{"formula": "bare GaAs(111)A-(2×2)", "case": "reaction Ga(C2H5)3(g) → Ga(C2H5)2* + C2H5* (dissociative adsorption; Ga(C2H5)2 goes to the As atom and C2H5 to the Ga atom) at two bonded surface atoms (bare Ga and bare As), periodic surface cell, 1.66 nm²", "xc": "r2SCAN+rVV10", "TS distance between the Ga and As atoms that become bonded [Å]": 2.74, "TS distance between the C and Ga atoms that become bonded [Å]": 2.59, "transition-state interatomic distance of the Ga–C bond broken in the reaction [Å]": 2.10, "lower limit of the transition-state imaginary frequency [cm^-1]": 22}